[B2GP-PLYP-D3(BJ)//ωB97X-D3(BJ)] electron-impact ion-pair formation from gas-phase HSCH₂CH₂SH yielding rearranged CH₂CH₂SH⁺ and the SH⁻ anion, parent molecule: 1,2-ethanedithiol (remark: not checked against measurements): thermochemical threshold at 0 K = 7.55 eV
[CCSD(T)//ωB97X-D3(BJ)] gas-phase ion-pair formation e⁻ + HfCl(NMe2) → HfCl⁺ + NMe2⁻ + e⁻ (remark: not checked against measurements; the spin-orbit correction may lower a closed shell slightly too much): thermochemical threshold at 0 K = 10.74 eV
[ωB97M-V//ωB97X-D3(BJ)] the gas-phase dissociative ionization e⁻ + SiH3(NEtMe) → SiH2(NEtMe) + H⁺ + 2 e⁻ (remark: not checked against measurements): thermochemical threshold at 0 K = 17.25 eV
[ωB97M-V//ωB97X-D3(BJ)] electron-impact fragmentation of IrF₂(OH) gas into the positive ion IrF₂⁺ and the negative ion OH⁻ (remark: not checked against measurements): thermochemical threshold at 0 K = 11.43 eV
[r2SCAN-D4//ωB97X-D3(BJ)] ion-pair production in the gas phase (e + CHI → CH⁺ + I⁻ + e) (remark: not checked against measurements; a ground state's spin is unsure): thermochemical threshold at 0 K = 10.78 eV
[r2SCAN-D4//ωB97X-D3(BJ)] gas-phase ion-pair formation e⁻ + V(O)Me3 → VMe3⁺ (rearranged) + O⁻ + e⁻ (remark: not checked against measurements): thermochemical threshold at 0 K = 12.37 eV
[B2GP-PLYP-D3(BJ)//ωB97X-D3(BJ)] gas-phase electron-impact dissociative ionization AlO₂ + e⁻ → O⁺ + AlO + 2e⁻ (remark: not checked against measurements): thermochemical threshold at 0 K = 17.55 eV
[r2SCAN-D4//ωB97X-D3(BJ)] gas-phase dissociative electron attachment e⁻ + WCp(CO)(NO) → WCp(CO) + NO⁻ (remark: not checked against measurements; the double hybrid and the other functionals disagree; a ground state's spin is unsure): thermochemical threshold at 0 K = 3.98 eV
[ωB97M-V//ωB97X-D3(BJ)] gas-phase dissociative electron attachment e⁻ + SiCl(OMe) → Si(OMe)⁻ + Cl (remark: not checked against measurements): thermochemical threshold at 0 K = 4.39 eV
[CCSD(T)//ωB97X-D3(BJ)] gas-phase electron-impact dissociative ionization N₂H₂ + e⁻ → H⁺ + N₂H + 2e⁻, parent molecule: diazene: thermochemical threshold at 0 K = 16.27 eV
[B2GP-PLYP-D3(BJ)//ωB97X-D3(BJ)] gas-phase ion-pair formation e⁻ + SiPhCl3 → SiCl3⁻ + Ph⁺ + e⁻ (remark: not checked against measurements): thermochemical threshold at 0 K = 9.74 eV
[CCSD(T)//ωB97X-D3(BJ)] the gas-phase dissociative ionization e⁻ + SiFClI2 → SiFI2 + Cl⁺ + 2 e⁻ (remark: not checked against measurements): thermochemical threshold at 0 K = 17.43 eV